compound & space group & method & result \\
\hline
alpha-manganese monosulfide & Fm-3m, No. 225 & r2SCAN & 3d orbital population per Mn atom (occupied states) 5.3; Mn 3d-band center vs. VBM (occupied states) -2.84 eV; 3p orbital population per S atom (occupied states) 5.1; S 3p-band center vs. VBM (occupied states) -3.50 eV \\
Dy$_{2}$CuGe$_{4}$O$_{12}$ & P-1, No. 2 & r²SCAN+U & 4p orbital population per Ge atom (occupied states) 1.0; Ge 4p-band center vs. VBM (occupied states) -4.24 eV; 2p orbital population per O atom (occupied states) 5.0; O 2p-band center vs. VBM (occupied states) -2.49 eV \\